La₂AgAl (space group P4/mmm) by r2SCAN → average net Bader charge per La atom 1.16 e, average net Bader charge per Ag atom -1.12 e, average net Bader charge per Al atom -1.20 e